[learned potential, on a structure that it relaxed and DFT didn't] Co4 Fe3 Si1 (I4/mmm, No. 139), (114) slab, slab: large: E_ads of H2O (MLIP energy and geometry, no DFT relaxation) = -0.56 eV, E_ads of NH3 (MLIP energy and geometry, no DFT relaxation) = -0.98 eV, MLIP adsorption energy difference (H2O minus NH3) on an MLIP-relaxed structure without DFT relaxation = 0.425 eV